Calculated properties

Hf on Al's site next to La on Al's site in alpha-Al2O3 (R-3c) (charge 0, spin 1/2, about C3 symmetry, nucleus: La with 9 O at 2.16 to 2.98 Å, part of the defect, 3.0 Å from the atom with the most spin) was studied in HSE, where its net spin on the atom (in its Voronoi cell) equals 0.142 electrons, its net s spin on the atom (in its PAW sphere) equals 0.001 electrons, its net p spin on the atom (in its PAW sphere) equals 0.003 electrons, its net d spin on the atom (in its PAW sphere) equals 0.075 electrons and its net f spin on the atom (in its PAW sphere) equals 0.044 electrons.
Within PBEsol on HSE06 geometries, substitutional Re on the Si site (Re_Si) in 4H-SiC (4H polytype, charge 0, spin 1/2, on the hexagonal site of Si, about Cs symmetry, nucleus: Si with 4 C at 1.86 to 1.89 Å, 3.11 Å from the atom with the most spin) (remark: a mean over unlike nuclei or directions) is found to have a net spin on the atom (in its Voronoi cell) of 0.018 electrons.
Within DD-PBE0 on HSE06 geometries, Ga on Sn's site next to Sb on Sn's site in rutile SnO2 (P42/mnm) (charge +1, spin 1/2, about Cs symmetry, nucleus: Sn with 6 O at 2.05 to 2.09 Å, 4.72 Å from the atom with the most spin, mean of 2 alike) is found to have a net spin on the atom (in its Voronoi cell) of 0.000 electrons.
Within r2SCAN on HSE06 geometries, substitutional Hf on the Si site paired with substitutional Zr on the Si site (Hf_Si–Zr_Si) in alpha-quartz SiO2 (charge -1, spin 1/2, about C1 symmetry, nucleus: Hf with 4 O at 1.92 to 1.95 Å, part of the defect, 3.06 Å from the atom with the most spin) (remark: a lower, rearranged state exists) is found to have a net spin on the atom (in its Voronoi cell) of 0.217 electrons.
Within HSE, substitutional F on the O site paired with substitutional Y on the Hf site (F_O–Y_Hf) in HfO2 (Pca21) (charge -1, spin 1/2, on the O site with 3 Hf at a mean 2.10 Å, about C1 symmetry, nucleus: Y with 7 O at 2.14 to 2.91 Å and 1 F at 2.36 Å, part of the defect, 3.88 Å from the atom with the most spin) (remark: this charge is never the stable one; the electron may be partly the host's own) is found to have a net spin on the atom (in its Voronoi cell) of 0.002 electrons, a net p spin on the atom (in its PAW sphere) of 0.001 electrons and a net d spin on the atom (in its PAW sphere) of 0.002 electrons.
Within HSE, substitutional vanadium on the Hf site in hafnon (HfSiO4) (charge -2, spin 3/2, about C2v symmetry, nucleus: Si with 4 O at 1.61 to 1.63 Å, 2.73 Å from the atom with the most spin) is found to have a net spin on the atom (in its Voronoi cell) of 0.001 electrons and a net p spin on the atom (in its PAW sphere) of -0.001 electrons.
Zr on C's site in C (Fd-3m) (charge +1, spin 1/2, about Cs symmetry, nucleus: C with 4 C at 1.51 to 1.54 Å, 3.61 Å from the atom with the most spin, mean of 2 alike) was studied in r2SCAN on HSE06 geometries, where its net spin on the atom (in its Voronoi cell) equals 0.010 electrons.
Within PBEsol on HSE06 geometries, In on a lattice site paired with Pt on a lattice site (In_Si–Pt_Si) in diamond cubic Si (Fd-3m) (charge 0, spin 1/2, about Cs symmetry, nucleus: Si with 3 Si at 2.32 to 2.34 Å and 1 In at 2.54 Å, 6.22 Å from the atom with the most spin) is found to have a net spin on the atom (in its Voronoi cell) of 0.051 electrons.
Ni on Si's site in zinc-blende SiGe (F-43m) (an ordered alloy, charge +1, spin 1/2, about C3v symmetry, nucleus: Ni with 4 Ge at 2.31 to 2.35 Å, part of the defect and with the most spin) was studied in DD-PBE0 on HSE06 geometries (remark: sensitive to the k-mesh), where its net spin on the atom (in its Voronoi cell) equals 0.378 electrons.
Within PBEsol on HSE06 geometries, substitutional F on the O site paired with substitutional Li on the Ga site (F_O–Li_Ga) in β-Ga2O3 (C2/m) (charge +2, spin 3/2, on the Ga site with 4 O at a mean 1.84 Å and the O site with 4 Ga at a mean 2.01 Å, about Cs symmetry, nucleus: F with 1 Li at 1.79 Å and 1 Ga at 2.10 Å, part of the defect, 3.24 Å from the atom with the most spin) (remark: the ground state is unsure) is found to have a net spin on the atom (in its Voronoi cell) of 0.000 electrons.
Se on As's site next to interstitial H in zinc-blende GaAs (F-43m) (charge +1, spin 1/2, about C3v symmetry, nucleus: Ga with 4 As at 2.44 to 2.45 Å, 5.86 Å from the atom with the most spin, mean of 3 alike) was studied in DD-PBE0 on HSE06 geometries (remark: this charge is never the stable one), where its net spin on the atom (in its Voronoi cell) equals 0.008 electrons.
Substitutional Ta on the Zr site (Ta_Zr) in m-ZrO2 (charge 0, spin 1/2, about C1 symmetry, nucleus: Ta with 7 O at 2.01 to 2.23 Å, part of the defect and with the most spin) was studied in HSE, where its net spin on the atom (in its Voronoi cell) equals 0.664 electrons, its net s spin on the atom (in its PAW sphere) equals 0.078 electrons, its net p spin on the atom (in its PAW sphere) equals 0.002 electrons, its net d spin on the atom (in its PAW sphere) equals 0.657 electrons and its net f spin on the atom (in its PAW sphere) equals 0.001 electrons.
Antisite In on the P sublattice (In_P) in zinc-blende InP (F-43m) (charge +1, spin 3/2, about Td symmetry, nucleus: P with 4 In at 2.55 to 2.56 Å, 8.38 Å from the atom with the most spin, mean of 12 alike) was studied in r2SCAN on HSE06 geometries, where its net spin on the atom (in its Voronoi cell) equals 0.017 electrons.
Within DD-PBE0 on HSE06 geometries, substitutional Cr on the Ga site (Cr_Ga) in cubic GaP (charge -2, spin 5/2, about Td symmetry, nucleus: Ga with 4 P at 2.31 to 2.38 Å, 3.83 Å from the atom with the most spin, mean of 12 alike) is found to have a net spin on the atom (in its Voronoi cell) of 0.028 electrons.
Within PBEsol on HSE06 geometries, substitutional Zr on the Y site paired with a native O interstitial (Zr_Y–O_i) in cubic Y2O3 (charge 0, spin 1/2, on the Y site with 6 O at a mean 2.28 Å, about C1 symmetry, nucleus: Y with 7 O at 2.24 to 2.48 Å, 2.3 Å from the atom with the most spin) (remark: this charge is never the stable one) is found to have a net spin on the atom (in its Voronoi cell) of -0.003 electrons.
Al on La's site next to a vacancy of O in hexagonal La2O3 (P-3m1) (charge -1, spin 1/2, on the O site with 4 La at a mean 2.39 Å, about Cs symmetry, nucleus: La with 7 O at 2.36 to 2.77 Å, 4.01 Å from the atom with the most spin, mean of 2 alike) was studied in HSE, where its net spin on the atom (in its Voronoi cell) equals 0.003 electrons, its net d spin on the atom (in its PAW sphere) equals 0.001 electrons and its net f spin on the atom (in its PAW sphere) equals 0.001 electrons.
Within r2SCAN on HSE06 geometries, interstitial Fe in diamond-cubic Ge (Fd-3m) (at the measured lattice, charge +1, spin 3/2, about C3v symmetry, nucleus: Fe with 10 Ge at 2.52 to 2.92 Å, part of the defect and with the most spin) is found to have a net spin on the atom (in its Voronoi cell) of 2.770 electrons.
Substitutional Mg on the B site paired with substitutional Mg on the B site (Mg_B–Mg_B) in h-BN (P63/mmc) (at the measured lattice, charge -1, spin 1/2, about C1 symmetry, nucleus: Mg with 4 N at 1.92 to 2.27 Å, part of the defect, 1.92 Å from the atom with the most spin) was studied in DD-PBE0 on HSE06 geometries (remark: this charge is never the stable one), where its net spin on the atom (in its Voronoi cell) equals 0.015 electrons.
Substitutional Hf on the Al site paired with substitutional Mg on the Al site (Hf_Al–Mg_Al) in 2H-AlN (charge +1, spin 1/2, about Cs symmetry, nucleus: Hf with 5 N at 2.01 to 2.92 Å, part of the defect, 5.03 Å from the atom with the most spin) was studied in PBEsol on HSE06 geometries, where its net spin on the atom (in its Voronoi cell) equals 0.002 electrons.
Substitutional Se on the N site (Se_N) in beta-Si3N4 (charge +2, spin 1/2, on the N site with 3 Si at a mean 1.73 Å, about C3h symmetry, nucleus: Si with 3 N at 1.68 to 1.69 Å and 1 Se at 2.25 Å, 2.25 Å from the atom with the most spin, mean of 3 alike) was studied in PBEsol on HSE06 geometries, where its net spin on the atom (in its Voronoi cell) equals 0.004 electrons.
Substitutional Mg on the Hf site paired with substitutional W on the Hf site (Mg_Hf–W_Hf) in HfZrO4 (Pc) (polar orthorhombic phase, Hf and Zr in alternate (001) planes, charge -2, spin 1, about C1 symmetry, nucleus: Zr with 7 O at 2.07 to 2.31 Å, 3.4 Å from the atom with the most spin) was studied in HSE, where its net spin on the atom (in its Voronoi cell) equals 0.006 electrons, its net s spin on the atom (in its PAW sphere) equals 0.002 electrons and its net d spin on the atom (in its PAW sphere) equals 0.004 electrons.
Substitutional P on the Si site paired with substitutional P on the Si site (P_Si–P_Si) in ZrSiO4 (I41/amd) (charge +1, spin 1/2, about Cs symmetry, nucleus: Zr with 8 O at 2.18 to 2.37 Å, with the most spin) was studied in r2SCAN on HSE06 geometries (remark: this charge is never the stable one), where its net spin on the atom (in its Voronoi cell) equals 0.628 electrons.
Within DD-PBE0 on HSE06 geometries, substitutional Os on the Ti site (Os_Ti) in rutile (TiO2) (charge -1, spin 1/2, about C2h symmetry, nucleus: Os with 6 O at 2.00 to 2.06 Å, part of the defect and with the most spin) is found to have a net spin on the atom (in its Voronoi cell) of 0.748 electrons.